NbAl3 (I4/mmm), D022 structure, in shear on (001) along [110], other stresses relaxed
functional: r2SCAN
relative change in shear-plane spacing at 1.4% shear strain: 0.0 %
relative change in shear-plane spacing at 3.5% shear strain: 0.1 %
relative change in shear-plane spacing at 7% shear strain: 0.4 %
relative change in shear-plane spacing at 10.5% shear strain: 0.9 %
relative change in shear-plane spacing at 14% shear strain: 1.6 %
relative change in shear-plane spacing at 17.5% shear strain: 2.4 %

NbN (niobium nitride) (Fm-3m, cubic), in shear on (110) along [001], other stresses relaxed
functional: r2SCAN
remark: in r2SCAN the structure is unstable, or nearly so, even before it's strained
relative change in shear-plane spacing at 15.8% shear strain: 0.7 %
relative change in shear-plane spacing at 17.5% shear strain: 0.7 %
relative change in shear-plane spacing at 21% shear strain: 0.5 %
relative change in shear-plane spacing at 24.5% shear strain: 0.1 %
relative change in shear-plane spacing at 28% shear strain: -0.5 %
relative change in shear-plane spacing at 31.5% shear strain: -1.1 %

BAs (boron arsenide) (F-43m, cubic), under a constant hydrostatic pressure of 4 GPa, in shear on (111) along [11-2], other stresses relaxed, stress and strain counted from the hydrostatic state
functional: r2SCAN
relative change in shear-plane spacing at 1.4% shear strain: 0.0 %
relative change in shear-plane spacing at 3.5% shear strain: 0.0 %
relative change in shear-plane spacing at 7% shear strain: 0.2 %
relative change in shear-plane spacing at 10.5% shear strain: 0.3 %
relative change in shear-plane spacing at 14% shear strain: 0.5 %
relative change in shear-plane spacing at 17.5% shear strain: 0.6 %

PtCoO<sub>2</sub> (platinum cobalt oxide) (R-3m, rhombohedral), delafossite structure, in shear on (0001) along [01-10], other stresses relaxed
functional: r2SCAN
relative change in shear-plane spacing at 38.5% shear strain: 0.6 %
relative change in shear-plane spacing at 42% shear strain: 6.0 %

MoSi2 (P6222), C40 structure, in shear on (0001) along [01-10], other stresses relaxed
functional: r2SCAN
remark: treated as a metal, though r2SCAN gives it a small gap
relative change in shear-plane spacing at 1.4% shear strain: 0.0 %
relative change in shear-plane spacing at 3.5% shear strain: 0.1 %
relative change in shear-plane spacing at 7% shear strain: 0.3 %
relative change in shear-plane spacing at 10.5% shear strain: 0.6 %
relative change in shear-plane spacing at 14% shear strain: 1.1 %
relative change in shear-plane spacing at 17.5% shear strain: 1.8 %